Formula & Symmetry & System & Method & Energy relative to the unstrained cell [meV/atom] & Uniaxial stress, positive in tension [GPa] \\
\hline
Sc2S2Se & Immm & +2% uniaxial strain along [001], other dimensions held & DFT (PBEsol) & 1.798 & 1.468 \\